First-principles data

GGA-PBEsol predicts that the (11-20) surface of GaAlPSb (R3m) (8.2 Å film) has a ⟨dNN⟩ of 2.437 angstrom, a slab thickness between the outermost nuclei of 7.110 angstrom and a shortest interatomic contact of 2.322 angstrom.
GGA-PBEsol predicts that the hafnium titanate (100) surface (#12) (12.1 Å thick layer) has a ⟨dNN⟩ of 1.907 angstrom, a slab thickness between the outermost nuclei of 10.53 angstrom and a shortest interatomic contact of 1.802 angstrom.